First-principles data

[r2SCAN+rVV10] a 2-atom W cluster on bare β-Si3N4(0001), lowest heaped or upright form (remark: an atom lies within the surface; the surface is metastable, as it has a lower form): minimum W–W distance within the cluster = 2.15 Å, shortest distance to a surface N atom = 2.31 Å, cluster net charge from Bader analysis = 2.30 e, net spin magnetisation of the cluster by Hirshfeld partitioning = 0.0 μB, cluster–support adhesion energy, E_adh (gas-phase cluster fixed in the adsorbed geometry as reference, positive for binding) = 9.38 eV
[r2SCAN+rVV10] W_5 on α-Al2O3(0001) with 15.3 μ-OH per nm² (hydroxylated surface), lowest flat-lying form (remark: may include a change of the surface itself): minimum W–W distance within the cluster = 2.25 Å, shortest distance to a surface O atom = 2.18 Å, cluster net charge from Bader analysis = 0.32 e, net spin magnetisation of the cluster by Hirshfeld partitioning = 0.0 μB, cluster–support adhesion energy, E_adh (gas-phase cluster fixed in the adsorbed geometry as reference, positive for binding) = 2.64 eV